Simulation summary

With DFT-LDA, we obtain for a single-layer NbOI2 sheet with the NbOI2-type lattice (ε_biaxial = +2%, optimised from a polar initial guess) (remark: not checked against measurements) a calculated band gap of 0.70 eV.
Calculations on m-phase HfO2 (P21/c) with a germanium content of 25% of all cations (σ = 0, single SQS configuration, Hf24Ge8O64) with r2SCAN meta-GGA (remark: not checked against measurements; the monoclinic phase is strongly distorted) yield a calculated band gap (counting any defect levels) of 4.00 eV.
With DFT-LDA, we obtain for m-phase HfO2 (P21/c) with a cerium content of 12.5% of all cations (σ = 0, single SQS configuration, Hf28Ce4O64) (remark: not checked against measurements) a calculated band gap (counting any defect levels) of 2.16 eV.
With r2SCAN meta-GGA, we obtain for Pca2₁ HfO2 with 6.25% Ti on the cation sites (on a (001) polar-phase template at -2% epitaxial strain, in its own energetically favored orientation, one Hf30Ti2O64 quasirandom configuration) (remark: not checked against measurements) a calculated band gap (counting any defect levels) of 3.39 eV.
Calculations on the WS2/Ga2S3 heterobilayer with polar α-In2Se3-type Ga2S3 (2×2/√3×√3 interface, twist θ = 30°, polar sheet strained to commensurability, its P toward WS2, contact on its CN = 4 side) with HSE06 on r2SCAN+rVV10 geometries (remark: not checked against measurements) yield a calculated band gap of 2.26 eV.
With HSE06 hybrid DFT, we obtain for wurtzite AlN alloyed with Zn and V at 16.7% and 8.33% of the cation sites, respectively (σ = 0, single SQS configuration, Al36Zn8V4N48) (remark: this method missed its lab check) a calculated band gap (counting any defect levels) of 1.72 eV.
With HSE06 on r2SCAN+rVV10 geometries, we obtain for Sc-doped wurtzite AlN with Sc on 33.3% of cation sites ((0001) film, -3% biaxial strain, Al32Sc16N48 SQS cell, homogeneous polarization switching via the h-BN-like structure) a calculated band gap (at the transition state) of 2.62 eV.
Calculations on m-phase HfO2 (P21/c) with a cerium content of 6.25% of all cations (on a (111) polar-phase template at +2% epitaxial strain, in its own energetically favored orientation, one Hf30Ce2O64 quasirandom configuration) with r2SCAN meta-GGA (remark: not checked against measurements) yield a calculated band gap (counting any defect levels) of 2.57 eV.